Computed values

r²SCAN+rVV10 run on a free-standing (010) film of 6 cation layers cut from monoclinic (P21/c) Hf0.5Zr0.5O2, Hf and Zr in alternate planes, at +1.5% biaxial strain, bare (remark: not checked against measurements) finished: avg. cation Bader charge, cation layer no. 1 from surface, avg. of both faces = 2.62 e, avg. cation Bader charge, cation layer no. 2 from surface, avg. of both faces = 2.65 e, avg. cation Bader charge, cation layer no. 3 from surface, avg. of both faces = 2.67 e
r²SCAN+rVV10 run on unsupported (100) nanosheet comprising 6 cationic layers of orthorhombic Pca21-ZrO2, polar axis c, at -1.5% biaxial strain, bare (remark: not checked against measurements) finished: avg. cation Bader charge, cation layer no. 1 from surface, avg. of both faces = 2.60 e, avg. cation Bader charge, cation layer no. 2 from surface, avg. of both faces = 2.67 e, avg. cation Bader charge, cation layer no. 3 from surface, avg. of both faces = 2.67 e
r²SCAN+rVV10 run on a free-standing (101) film of 7 cation layers cut from polar orthorhombic (Pca21) HfO2, polar axis c, bare (remark: not checked against measurements; it may have no barrier to the lower form; only metastable) finished: average cation Bader charge in cation layer 1 (counted from the positive polar surface) = 2.57 e, average cation Bader charge in cation layer 2 (counted from the positive polar surface) = 2.64 e, average cation Bader charge in cation layer 3 (counted from the positive polar surface) = 2.66 e, average cation Bader charge in cation layer 4 (counted from the positive polar surface) = 2.66 e, average cation Bader charge in cation layer 5 (counted from the positive polar surface) = 2.67 e, average cation Bader charge in cation layer 6 (counted from the positive polar surface) = 2.64 e
r²SCAN+rVV10 run on isolated slab of 4 cation layers cleaved from bulk rutile TiO2 (P42/mnm) along the (110) plane, bare (remark: not checked against measurements) finished: avg. cation Bader charge, cation layer no. 1 from surface, avg. of both faces = 2.31 e, avg. cation Bader charge, cation layer no. 2 from surface, avg. of both faces = 2.34 e
r²SCAN+rVV10 run on unsupported (-201) thin film of β-phase (C2/m) Ga2O3 with a thickness of 6 cation layers, indexed on a 12.2 × 3.0 × 5.8 Å cell, 2×1 cell, with 6 H2O taken up on each face per 45 Å² cell (remark: not checked against measurements) finished: avg. cation Bader charge, cation layer no. 1 from surface, avg. of both faces = 1.95 e, avg. cation Bader charge, cation layer no. 2 from surface, avg. of both faces = 1.96 e, avg. cation Bader charge, cation layer no. 3 from surface, avg. of both faces = 1.95 e
r²SCAN+rVV10 run on (10-10) slab in vacuum with 6 cation layers cleaved from bulk wurtzite AlN (space group P6_3mc), bare (remark: not checked against measurements) finished: avg. cation Bader charge, cation layer no. 1 from surface, avg. of both faces = 2.38 e, avg. cation Bader charge, cation layer no. 2 from surface, avg. of both faces = 2.41 e, avg. cation Bader charge, cation layer no. 3 from surface, avg. of both faces = 2.42 e